{"formula": "Ag₂Cu₄BiAsSe₈", "sg": "Amm2", "xc": "DFT (r2SCAN)", "ΔH_f [eV atom⁻¹]": -0.17}